First-principles data

At the DFT-r2SCAN level, the (101) surface of Co2Ni in I41/amd (10.3 Å film) shows a nearest-neighbor distance averaged over all atoms of 2.416 angstrom, a vertical distance between the film's topmost and bottommost nuclei of 9.927 angstrom and a minimum distance between any two atoms of 2.376 angstrom. At the DFT (LDA) level, a Fe atom occupying a Ru lattice site in monoclinic Al4Cu2Ir2Ru in C2 (1 in 4) (remark: doubtful: it includes the strain energy of another functional's geometry) shows a substitution energy of -0.67 eV. At the r²SCAN+rVV10 level, trigonal PdTiTe4 in P-3m1 shows a cell length a of 3.933 angstrom and a c lattice constant of 11.88 angstrom. At the HISS+SOC level, a neutral As-on-Ga antisite defect (site 2 of 3) in monoclinic ordered Ga0.375Al0.625As in Pm (64-atom cell) shows a theoretical maximum bandgap in the neighbourhood of the Fermi energy of 0.966 eV and a theoretical energy of the lowest unoccupied state relative to the highest occupied state of 0.966 eV. According to DFT-HSE06, a (110)-oriented tetragonal AuMoTi2 surface in P4/mmm (4.5 Å film) (remark: doubtful: it includes the strain energy of another functional's geometry) has a surface energy of 2.00 J/m2. According to DFT-PBEsol, a F atom occupying an O lattice site (site 2 of 3) in huntite-type Al3EuB4O12 (1 in 24) has a cell length a of 9.385 angstrom, a c lattice constant of 7.306 angstrom, a mean nearest-neighbor distance dNN of the dopant site of 1.486 angstrom and a relative variation of the volume per atom of 1.377 %. At the DFT-HSE06 level, tetragonal PdFeNb2 in P4/mmm (remark: doubtful: it includes the strain energy of another functional's geometry) shows a formation energy of 0.11 eV atom⁻¹. According to DFT-HSE06, a neutral Mg-on-Eu antisite in EuMg2Sb2 in P-3m1 (30-atom cell) (remark: doubtful) has a mean density of states in a window of roughly ±0.4 eV centred on EF of 0.010 states/eV per atom. According to DFT-r2SCAN, a Se atom occupying a Br lattice site (6-fold site) in hexagonal Hg2NBr in P6_3/mmc (1 in 8) has a cell length a of 6.683 angstrom, a c lattice constant of 11.30 angstrom, an average bond length at the dopant site (6 nearest neighbors) of 3.341 angstrom and a relative variation of the volume per atom of 0.341 %. According to vdW-DF2, a neutral Na interstitial in Na2YAgI6 in R3 (30-atom cell, from the pure elements) (remark: doubtful: it includes the strain energy of another functional's geometry) has a ΔEf of -0.33 eV. According to DFT-r2SCAN, a Cu atom occupying a Si lattice site in B20 NiSi (1 in 16) has a cell length a of 4.455 angstrom, an average bond length at the dopant site (7 nearest neighbors) of 2.499 angstrom and a relative variation of the volume per atom of -0.632 %. At the DFT-r2SCAN level, In substituting for Pd (site 2 of 4) in HfPd9Zn2 in P4/mmm (1 in 36) shows a substitution energy of -1.46 eV. Measurements on undoped SnCdO3 (ilmenite, R-3) find a band gap of 3.07 eV. At the DFT-HSE06 level, a H atom occupying an O lattice site in rhombohedral SnCdO3 (1 in 24) shows a theoretical maximum bandgap in the neighbourhood of the Fermi energy of 2.891 eV and a theoretical energy of the lowest unoccupied state relative to the highest occupied state of 0.000 eV. According to DFT-r2SCAN, a (100)-oriented orthorhombic ordered AlP0.5As0.5 surface in Pca2_1 (13.6 Å film) has a theoretical direct gap Eg,dir of 1.770 eV. At the DFT-PBEsol level, Gd substituting for In in CdIn2O4 in I41/amd (1 in 8) shows a cell length a of 6.537 angstrom, a c lattice constant of 9.234 angstrom, an average bond length at the dopant site (6 nearest neighbors) of 2.285 angstrom and a relative variation of the volume per atom of 1.656 %. According to DFT-PBEsol, the (110) surface of Sc4PdIn3 in P4/mmm (4.6 Å film) has a surface energy of 1.18 J/m2. According to DFT-HSE06, a (100)-oriented tetragonal MoTi4 surface in I4/m (10.7 Å film) (remark: doubtful: it includes the strain energy of another functional's geometry) has a surface energy of 2.54 J/m2. At the N12-SX level, the (11-20) surface of MgCd3STe3 in P3m1 (6.7 Å film) shows a theoretical electronic band gap of 2.75 eV. According to vdW-DF, a two-dimensional structure of rhombohedral Sc2Se3 in R-3m (1 layer) has an ionization energy of 6.37 eV. At the PBEsol+DMFT level, Ni substituting for Cu in Ti4Cu2O in Fd-3m (1 in 8) shows a highest long-lived on-site d-electron moment in the paramagnetic (PM) phase of 0.438 μB and a largest unscreened (instantaneous) d-shell local moment of 1.689 μB. At the optB86b-vdW level, tetragonal AlMnSi in P4/nmm shows a mean density of states in a window of roughly ±0.2 eV centred on EF of 0.545 states/eV per atom, a spin polarization ratio near the Fermi energy of -56.84 % and a largest atomic spin magnetic moment of 1.572 μB. At the DFT-r2SCAN level, a Pd atom occupying an As lattice site in cubic Cu3AsS4 in P-43m (1 in 4) shows a mean density of states in a window of roughly ±0.4 eV centred on EF of 0.447 states/eV per atom. According to DFT-PBEsol, Na2Li2HfO4 in C2/m (remark: doubtful) has a harmonic average of the effective mass of holes over crystal directions of 1.345 m0. At the DFT-PBEsol level, monoclinic GaCu3Ti2 in P2/m (remark: doubtful: it relaxed to a cell whose proportions differ from the given one's by over 8%) shows a theoretical electronic band gap of 0.00 eV. According to DFT-r2SCAN, a Sb atom occupying a Se lattice site (next to 1 Si and 1 Sn) in monoclinic SnGe2SiSe8 in P2 (1 in 16) has a theoretical maximum bandgap in the neighbourhood of the Fermi energy of 0.772 eV and a theoretical energy of the lowest unoccupied state relative to the highest occupied state of 0.772 eV. At the DFT-r2SCAN level, Cu substituting for Co (14-fold site) in Co6Al5Ge in Cmmm (5.56% Cu) shows a mean density of states in a window of roughly ±0.4 eV centred on EF of 0.373 states/eV per atom, a spin polarization ratio near the Fermi energy of 38.02 %, a total magnetic moment per cell of 8.585 μB and a largest atomic spin magnetic moment of 0.748 μB. At the PBEsol+SOC level, orthorhombic CuSiO3 in Pmma (remark: not the ground state) shows a largest atomic spin magnetic moment of 0.633 μB and a largest absolute orbital contribution to an atom's magnetic moment of 0.035 μB. At the DFT-r2SCAN level, V8Co3Pd9 in Cm (remark: doubtful: it includes the strain energy of another functional's geometry) shows a formation energy of -0.13 eV atom⁻¹. At the HISS level, a neutral Nb-on-Ti antisite defect (site 2 of 2) in rhombohedral Nb2HfTi2C5 in R3m (40-atom cell) shows a mean density of states in a window of roughly ±0.4 eV centred on EF of 0.196 states/eV per atom. According to DFT-PBEsol, a (110)-oriented tetragonal PdCo3Fe4 surface in I4_1/amd (10.2 Å film) has a magnetization M of 2.12 Bohr magnetons per atom. At the DFT-r2SCAN level, orthorhombic Ga5N2P2As in Imm2 shows a theoretical electronic band gap of 0.87 eV. At the HSE06+D3(BJ) level, Ga8TeSe3S4 in P1 shows a theoretical maximum bandgap in the neighbourhood of the Fermi energy of 2.056 eV and a theoretical energy of the lowest unoccupied state relative to the highest occupied state of 2.056 eV.